Simulation summary

Within GGA-PBEsol, orthorhombic SnGe2(001) in Cmcm (H-terminated 6.9 Å slab) is found to have a vacuum work function of 4.02 eV.
Within r²SCAN, a neutral Cd vacancy defect (Vac_Cd) in monoclinic KCdFCl2 in P2_1/m (30 atoms per supercell) is found to have an avg. 1NN radial relaxation around the defect (+ outward, − inward) of -1.639 Å and a greatest distance moved by any host atom of 3.269 Å.
tetragonal magnesium dicarbide(100) in P4_2/mnm (film 15.7 angstroms in thickness) was studied in vdW-DF3-opt1, where its VBM depth below vacuum equals 6.39 eV.
Within MGGAC, monoclinic InAlGa3Sb5 in Cm (remark: doubtful) is found to have an Im(ñ) at 589 nm of 0.218.
Within MVS, tetragonal VZnGa2(100) in I-4m2 (film 9.1 angstroms in thickness) is found to have a magnetic moment per atom of 0.41 μB per atom.
An Ir dopant on a Pt site (Ir_Pt) in L10 CoPt (25% Ir-doped) was studied in WC, where its density of states within about 0.4 eV of the Fermi energy equals 1.301 states/eV per atom, its electron spin polarization in an energy window around EF equals -30.12 %, its net spin magnetisation per cell equals 8.625 Bohr magnetons and its maximum local spin moment equals 1.751 Bohr magnetons.
Within HSE03, tetragonal Th2Pd2In(100) in P4/mbm (film 15.6 angstroms in thickness) is found to have a calculated energy gap of 0.00 eV.
trigonal Cu2Al(11-20) in P-3m1 (film 8.2 angstroms in thickness) was studied in GGA-PBEsol, where its specific surface energy equals 1.50 J/m^2.
tetragonal Ca5PdAu4(110) in P4/mmm (film 10.0 angstroms in thickness) was studied in r²SCAN, where its specific surface energy equals 0.72 J/m^2.
Within GGA-PBEsol, the (110) surface of Ti2VSn in P4/mmm (7.0 Å film) is found to have a vacuum work function of 4.51 eV.
Within r²SCAN+D3(BJ), tetragonal BeZn3Te4(100) in I-42m (film 8.9 angstroms in thickness) is found to have a VBM depth below vacuum of 5.61 eV.
tetragonal ZrWCoSi2(100) in I-4m2 (film 3.7 angstroms in thickness) was studied in BEEF-vdW, where its density of states within about 0.2 eV of the Fermi energy equals 0.871 states/eV per atom and its maximum local spin moment equals 0.001 Bohr magnetons.